Computed values

Crystal  System  Theory  Remark  Binding energy (positive if bound) relative to interstitial F 4.7 Å into the amorphous Si3N4 (Fermi level at the VBM of Al0.25Ga0.75N) [eV]  Binding energy (positive if bound) relative to interstitial F 4.7 Å into the amorphous Si3N4 (Fermi level at mid-gap of Al0.25Ga0.75N) [eV]  Binding energy (positive if bound) relative to interstitial F 4.7 Å into the amorphous Si3N4 (Fermi level at the CBM of Al0.25Ga0.75N) [eV]
near-interface Si dangling bond (three N neighbours) with an extra F, Si3N4 on polar-face Al0.25Ga0.75N  5.1 Å deep in a-Si3N4 on N-face Al0.25Ga0.75N (000-1), interface 2  HSE06  one site in one model; the site was built around H, so may be tight; a lower structure may be missing; not checked against measurements  3.83  3.82  1.41